When TiCrIr2B2 in P-62m is calculated with r²SCAN, the magnetisation with spins free to turn is 0.00 T and the lead of the lowest order, collinear or not, over parallel spins is 98 meV per magnetic atom.
When tetragonal spinel CuCr2O4 is calculated with r2SCAN+U, the magnetisation with spins free to turn is 0.39 T and the lead of the lowest order, collinear or not, over parallel spins is 95 meV per magnetic atom.